{"formula": "Si(110) contacted by Sc₃Si₅, with interfacial Sn", "xc": "DFT (r2SCAN)", "interface energy [J/m²]": 0.81}
{"formula": "diamond(111) contacted by Zr₂Cu", "xc": "DFT (r2SCAN)", "interface energy [J/m²]": 2.17}
{"formula": "AlGaAs₂(110) contacted by YPt₃", "xc": "DFT (r2SCAN)", "interface energy [J/m²]": 0.27}
{"formula": "InAlAs₂(110) contacted by Sc", "xc": "DFT (r2SCAN)", "interface energy [J/m²]": -2.48}
{"formula": "TaB2 on Si(111)", "xc": "DFT (r2SCAN)", "interface energy [J/m²]": 1.33}
{"formula": "ZnO(0001) contacted by MgIn", "xc": "DFT (r2SCAN)", "interface energy [J/m²]": -3.89}
{"formula": "Zr2Co on α-Ga2O3(0001)", "xc": "DFT (r2SCAN)", "interface energy [J/m²]": -3.80}
{"formula": "N-terminated diamond(100) contacted by MoNi₃", "xc": "DFT (r2SCAN)", "interface energy [J/m²]": 3.46}
{"formula": "3C-SiC(100) contacted by TiAl₃", "xc": "DFT (r2SCAN)", "interface energy [J/m²]": 2.18}
{"formula": "Si(110) contacted by ZrSi₂, with interfacial In", "xc": "DFT (r2SCAN)", "interface energy [J/m²]": 1.31}
{"formula": "AlN(101̄0) contacted by LaRh₃", "xc": "DFT (r2SCAN)", "interface energy [J/m²]": 1.52}
{"formula": "Si(111) contacted by TiSi, with interfacial La", "xc": "DFT (r2SCAN)", "interface energy [J/m²]": 0.94}
{"formula": "Nb on 3C-SiC(110)", "xc": "DFT (r2SCAN)", "interface energy [J/m²]": 1.52}
{"formula": "InAlAs₂(001) contacted by HfGe₂", "xc": "DFT (r2SCAN)", "interface energy [J/m²]": -0.16}
{"formula": "GaN(0001̄) contacted by HfPd₃", "xc": "DFT (r2SCAN)", "interface energy [J/m²]": 1.60}
{"formula": "WGe2 on GaP(001)", "xc": "DFT (r2SCAN)", "interface energy [J/m²]": 1.39}
{"formula": "Si(100) contacted by α-FeSi₂, with interfacial Ge", "xc": "DFT (r2SCAN)", "interface energy [J/m²]": 1.23}
{"formula": "Si(111) contacted by ZrOs", "xc": "DFT (r2SCAN)", "interface energy [J/m²]": 0.66}
{"formula": "3C-SiC(110) contacted by Ti₂Pd", "xc": "DFT (r2SCAN)", "interface energy [J/m²]": 0.87}
{"formula": "CdTe(110) contacted by Pt₂Si", "xc": "DFT (r2SCAN)", "interface energy [J/m²]": 1.05}
{"formula": "Si(100) contacted by YSi, with interfacial Sb", "xc": "DFT (r2SCAN)", "interface energy [J/m²]": 0.85}
{"formula": "Si(100) contacted by Ir₂Si, with interfacial Ag", "xc": "DFT (r2SCAN)", "interface energy [J/m²]": 0.14}
{"formula": "PdCu3 on 6H-SiC(000-1)", "xc": "DFT (r2SCAN)", "interface energy [J/m²]": 1.22}
{"formula": "Mg on O-terminated diamond(111)", "xc": "DFT (r2SCAN)", "interface energy [J/m²]": -5.50}
{"formula": "ZnO(101̄0) contacted by Nb₃Rh", "xc": "DFT (r2SCAN)", "interface energy [J/m²]": -0.03}
{"formula": "V3B2 on Si(111)", "xc": "DFT (r2SCAN)", "interface energy [J/m²]": 1.44}
{"formula": "GaN(0001̄) contacted by Ti₂Ga", "xc": "DFT (r2SCAN)", "interface energy [J/m²]": -0.75}
{"formula": "GaAs(110) contacted by ScH₂", "xc": "DFT (r2SCAN)", "interface energy [J/m²]": 0.51}
{"formula": "Ni2Si on Si(110), with segregated Y", "xc": "DFT (r2SCAN)", "interface energy [J/m²]": 0.67}
{"formula": "3C-SiC(100) contacted by NbPtSi", "xc": "DFT (r2SCAN)", "interface energy [J/m²]": 1.71}
{"formula": "GaP(100) contacted by α-FeSi₂", "xc": "DFT (r2SCAN)", "interface energy [J/m²]": 1.36}
{"formula": "CdS(0001̄) contacted by Pd", "xc": "DFT (r2SCAN)", "interface energy [J/m²]": 0.55}